Calculations on Rb4SSe (P4/mmm) with HSE06 hybrid DFT yield a calculated widest gap in the density of states around EF of 2.761 eV and a calculated energy gap between occupied and unoccupied states of 2.761 eV.